According to HSE12, Na substituting for K in rock-salt KBr (Fm-3m) (1 in 16) has a calculated widest gap in the density of states around E_F of 5.892 eV and a calculated energy gap between occupied and unoccupied states of 5.892 eV. In the lab, undoped KBr (Fm-3m) shows a band gap of 7.6 eV.
According to AM05, a phosphorus atom occupying a carbon lattice site (P_C) in tetragonal TiSiC2 (P-4m2, tetragonal) (with 12.5% phosphorus) has a calculated widest gap in the density of states around E_F of 0.275 eV and a calculated energy gap between occupied and unoccupied states of 0.000 eV.
At the r²SCAN+rVV10 level, Ga substituting for Zn (site 2 of 2) in CaZn2O3 (P3m1) (1 in 8) shows a calculated widest gap in the density of states around E_F of 1.397 eV and a calculated energy gap between occupied and unoccupied states of 0.000 eV.
At the r²SCANh level, a neutral Ca-on-Sn antisite in K2CaSnO4 (P2/m) (32-atom cell) shows a calculated widest gap in the density of states around E_F of 3.177 eV, a cell spin magnetic moment of 2 μ_B and a maximum local spin moment of 0.741 μ_B.